formula  space group  case  theory  remark  ΔE relative to the Immm configuration [meV/atom]
orthorhombic ordered Sn0.75Si0.25O2  #71  Imm2-type ordering  rigid-ion Morse (force field)  -  0.000
orthorhombic ordered Ge0.25Si0.75O2  #47  -  revPBE  doubtful: it includes the strain energy of another functional's geometry  10.52